Calculated properties

| compound | space group | theory | result |
|---|---|---|---|
| ordered CuGe₀.₂₅Si₀.₇₅O₃ | Pmm2, no. 25 | r²SCAN+U+rVV10 | density 4.43 g/cm³; energy above competing phases 40 meV/atom |
| Cs₂HgP(01-12) slab | R-3m, no. 166 | r²SCAN+rVV10 | surface energy 0.27 J/m2 |